r2SCAN on HSE06 geometries run on rutile GeO2 (space group P42/mnm), vacant germanium site (VGe), charge -1, spin 1/2, about Cs symmetry, nucleus: Ge with 6 O at 1.77 to 1.96 Å, 3.48 Å from the atom with the most spin, mean of 2 alike (remark: the state is in doubt; the isotropic part lacks core polarization) finished: a_iso(⁷³Ge) = -1.07 MHz, b(⁷³Ge) (hyperfine tensor with A∥ = a + 2b) = -0.14 MHz